Simulation summary

Crystal  Symmetry  System  Functional  Remark  Result
LaAg$_4$Zn  F$\bar{4}$3m, No. 216  -  HSE06  -  DOS within ~0.4 eV of E$_F$ 0.394 states/eV per atom
TiRuBi$_2$O$_8$  Amm2, No. 38  -  r²SCAN  -  DOS within ~0.4 eV of E$_F$ 0.369 states/eV per atom
Co2Al5  P63/mmc  Mo substituting for Al (next to 6 Al and 6 Co), 1 in 20  TM  -  DOS within ~0.4 eV of E$_F$ 0.377 states/eV per atom
TiNb$_2$Sn  P4$_2$/mmc, No. 131  neutral Sn-on-Nb antisite, 32-site supercell  PBEsol  doubtful: the average over energy may be far from the value at the Fermi level itself, and can even change the other way  DOS within ~0.4 eV of E$_F$ 1.052 states/eV per atom
TaNb$_7$P$_8$  Cmm2, No. 35  O incorporated on the P sublattice (site 3 of 5), O doping level: 12.5%  AM05  -  DOS within ~0.4 eV of E$_F$ 0.355 states/eV per atom
Pt$_3$In$_2$  P6$_3$/mmc, No. 194  Fe incorporated on the In sublattice (site 3 of 3), site fraction 1/16  PBEsol  -  DOS within ~0.4 eV of E$_F$ 0.286 states/eV per atom; near-E$_F$ spin polarization -17.16 %; cell spin magnetic moment 4.226 μB; maximum spin magnetic moment on a single atom 3.419 μB
CaCu$_2$AlS$_4$  I$\bar{4}$2m, No. 121  Ga incorporated on the Al sublattice, site fraction 1/4  r²SCAN  -  DOS within ~0.4 eV of E$_F$ 0.359 states/eV per atom
NbMo3C2N2  P-6m2  neutral N vacancy, 32-atom cell  mBEEF  -  DOS within ~0.4 eV of E$_F$ 0.309 states/eV per atom
TaMo$_3$Se$_6$Te$_2$  P1, No. 1  -  r²SCAN+rVV10  -  DOS within ~0.4 eV of E$_F$ 0.364 states/eV per atom
Y$_5$Ge$_3$  P6$_3$/mcm, No. 193  Ga incorporated on the Ge sublattice, site fraction 1/12  vdW-DF-cx  -  DOS within ~0.4 eV of E$_F$ 0.646 states/eV per atom
La2SnGe2  P4/mbm  neutral Sn-on-Ge antisite, 30-atom cell  HSE06  -  DOS within ~0.4 eV of E$_F$ 0.353 states/eV per atom
La$_2$YSc  Cm, No. 8  -  PBEsol  -  DOS within ~0.4 eV of E$_F$ 1.477 states/eV per atom
Mn3AuN  Pm-3m  neutral N vacancy, 35-atom cell  r²SCAN+rVV10  not the ground state  DOS within ~0.4 eV of E$_F$ 0.308 states/eV per atom; near-E$_F$ spin polarization -16.70 %; cell spin magnetic moment 77.89 μB; maximum spin magnetic moment on a single atom 3.689 μB
Zr$_5$Pb$_3$O  P6$_3$/mcm, No. 193  N incorporated on the O sublattice, site fraction 1/4  HSE06  -  DOS within ~0.4 eV of E$_F$ 0.430 states/eV per atom
Ta$_2$AlC MAX phase  -  Cd incorporated on the Al sublattice, site fraction 1/8  HSE06  -  DOS within ~0.4 eV of E$_F$ 0.264 states/eV per atom
CoAl$_3$  Cmcm, No. 63  neutral B interstitial, 24-site supercell  vdW-DF-cx  -  DOS within ~0.4 eV of E$_F$ 0.347 states/eV per atom
PuReB$_2$  Pnma, No. 62  neutral vacancy on the Re sublattice, 32-site supercell  BEEF-vdW  -  DOS within ~0.4 eV of E$_F$ 1.258 states/eV per atom; near-E$_F$ spin polarization 1.05 %; cell spin magnetic moment 0.217 μB; maximum spin magnetic moment on a single atom 4.753 μB
PdNb$_2$S$_6$  C2/m, No. 12  neutral H interstitial, 27-site supercell  LDA  -  DOS within ~0.4 eV of E$_F$ 0.193 states/eV per atom
Zr2Pt3PdSi4  P-4m2  neutral Pd vacancy, 40-atom cell  PBEsol  -  DOS within ~0.4 eV of E$_F$ 0.367 states/eV per atom
Ni$_2$Zn$_3$Ge  Fd$\bar{3}$m, No. 227  Pt incorporated on the Ni sublattice, site fraction 1/8  HSE06  -  DOS within ~0.4 eV of E$_F$ 0.258 states/eV per atom
HfZrPd$_2$Cu$_2$Al$_2$  P$\bar{4}$m2, No. 115  Ga incorporated on the Al sublattice (site 1 of 2), site fraction 1/8  r²SCAN  -  DOS within ~0.4 eV of E$_F$ 0.385 states/eV per atom
La$_8$Sn$_5$P  I$\bar{4}$, No. 82  Pb incorporated on the Sn sublattice (site 1 of 2), site fraction 1/10  WC  -  DOS within ~0.4 eV of E$_F$ 0.758 states/eV per atom
V$_3$MnGa$_2$C$_2$  P3m1, No. 156  Pb incorporated on the Ga sublattice (next to 6 Ga and 6 V), Pb doping level: 12.5%  PBEsol  -  DOS within ~0.4 eV of E$_F$ 0.670 states/eV per atom; near-E$_F$ spin polarization 5.10 %; cell spin magnetic moment 7.053 μB; maximum spin magnetic moment on a single atom 1.575 μB
Sr$_2$Rh$_2$Ga$_3$  C2/m, No. 12  Ru incorporated on the Rh sublattice, site fraction 1/8  r²SCAN  doubtful: the cells may differ in a second way, such as a distortion that only some of them made, so their differences needn't come from the stated change  DOS within ~0.4 eV of E$_F$ 0.410 states/eV per atom
TaNbW2  P4/mmm  -  r²SCAN-L  -  DOS within ~0.4 eV of E$_F$ 0.782 states/eV per atom
BaAuIn$_2$Ge  I4mm, No. 107  -  PBEsol  -  DOS within ~0.4 eV of E$_F$ 0.355 states/eV per atom
B$_6$N$_3$P$_2$As  P3m1, No. 156  -  v2-sregTM  -  DOS within ~0.4 eV of E$_F$ 0.041 states/eV per atom
Mg$_8$Ga  I4/mmm, No. 139  Si incorporated on the Ga sublattice, site fraction 1/8  HSE06  -  DOS within ~0.4 eV of E$_F$ 0.329 states/eV per atom
C40 TaSi$_2$  -  -  AM05  -  DOS within ~0.4 eV of E$_F$ 0.310 states/eV per atom
Ca$_3$Zn$_4$  C2/m, No. 12  Li incorporated on the Zn sublattice (8-fold site), site fraction 1/20  PBEsol  -  DOS within ~0.4 eV of E$_F$ 0.690 states/eV per atom
LaV$_6$Sn$_6$  P6/mmm, No. 191  Ge incorporated on the Sn sublattice (site 1 of 3), site fraction 1/18  r²SCAN  -  DOS within ~0.4 eV of E$_F$ 0.604 states/eV per atom
Fe$_6$Pd$_8$CoNi  Cmmm, No. 65  -  HISS  -  DOS within ~0.4 eV of E$_F$ 0.298 states/eV per atom; near-E$_F$ spin polarization -37.59 %; maximum spin magnetic moment on a single atom 3.551 μB